| Compound | Space group | Case | Functional | Remark | Result |
|---|---|---|---|---|---|
| product complex of the gas-phase ligand exchange Hf(N(CH3)2)4 + Al(CH3)3 → Hf(N(CH3)2)3(CH3) + Al(N(CH3)2)(CH3)2 | - | total electron spin 0 | ωB97X-D3(BJ) | - | ΔS with respect to the free reactants at 298 K and 1 bar -238.1 J/(mol K); internuclear distance R(N–Al) of the additional bond between the two reactant fragments 1.94 Å; N-Al MBO (additional reactant–reactant bond) 0.56; q_Hirshfeld (first reactant fragment) 0.26 e |
| Zn atom dissolved interstitially in amorphous Ga2O3 | - | ε_F = E_g/2, referenced to the VBM | HSE06 on r2SCAN geometries | not checked against measurements; a learned potential made the glass | stable charge state q 2 e |
| HfZrO4 | Pc | substitutional Rh on the Hf site, net spin moment: 0 μB for charge -1, 1 μB for charge -2 | HISS | the host also self-traps holes; such values missed their lab check | PL band width W(0 K) for hole capture by the -2 state 0.56 eV |
| wurtzite GaN | P63mc | Mo on Ga's site, charge +1, spin 1, about C3v symmetry, nucleus: Ga with 4 N at 1.93 to 1.99 Å, 3.17 Å from the atom with the most spin, mean of 3 alike | HSE06 | the isotropic part lacks core polarization | principal value of A(⁶⁹Ga) closest to zero 46.3 MHz; gallium-69 hyperfine parameter along the principal axis of second-strongest coupling 46.8 MHz; ⁶⁹Ga principal hyperfine coupling constant (largest in magnitude) 54.4 MHz |